First-principles data

compound, symmetry, functional, remark, electron band mass [m₀]
potassium thallium selenide KTlSe3, Cmc21, TPSS, -, 0.26
Sn2Ge3SeTe4, R3m, rVV10, -, 0.26
Au2ZnGeTe2Se2, P1, GGA-PBEsol, doubtful, 0.27
Hf2PbSiO8, Cmm2, GGA-PBEsol, -, 0.37
cesium cadmium tin chloride Cs2CdSnCl6, Fm-3m, GGA-PBEsol, -, 0.31
Cs2ZrBrCl5, Cm, GGA-PBEsol, doubtful, 2.19
K3Ag3AsP, R3m, r²SCAN, -, 0.30
ZnGa2SSe3, P1, MS-B86bl, -, 0.18
Ag2ScBO4, I-4, vdW-DF3-opt2, -, 0.49
potassium lanthanum selenide KLaSe2, P63/mmc, GGA-PBEsol, -, 0.66
lithium silver molybdenum oxide LiAgMoO4, I-4, PBEsol+U, -, 0.85
calcium niobium nitride Ca2NbN3, C2/c, LDA, -, 0.47